Computed values

Crystal & Symmetry & Case & Method & Remark & Result \\
\hline
HfSe & P6$_{3}$/mmc & neutral selenium vacancy, 36-atom cell, Se-rich & MACE-MPA-0 (machine-learned potential) & - & formation energy 3.27 eV \\
Ba$_{4}$Li$_{3}$AgHf$_{2}$S$_{10}$ & P1 & - & PBEsol & - & mean distance from Ag to its 4 nearest neighbours 2.506 Å \\
Li$_{2}$CaBr$_{4}$ & C2/m & - & r2SCAN & - & formation energy -2.08 eV/atom \\
Ti$_{2}$RuNiSb$_{2}$ (110) surface & I-42d & 10.6 Å film & r2SCAN+rVV10 & - & surface energy 1.95 J/m2 \\
WPd$_{12}$Sn$_{3}$ & P4/mmm & neutral tungsten on the palladium site (site 1 of 5), 32-atom cell & r2SCAN & - & mean outward shift of the defect site's first shell of neighbours 0.012 Å; largest shift of a host atom 0.039 Å \\
Cd$_{2}$Hg$_{3}$ZnS$_{6}$ & P3m1 & chlorine substituting for sulfur (site 5 of 6), 1 in 24 & PBEsol & - & substitution energy 0.10 eV \\
BaPtTe (11-20) surface & P6$_{3}$/mmc & 9.2 Å film & r2SCAN & - & surface energy 0.48 J/m2 \\
SnGeO$_{2}$ & Pc & - & LDA & doubtful: it includes the strain energy of another functional's geometry & formation energy -1.41 eV/atom \\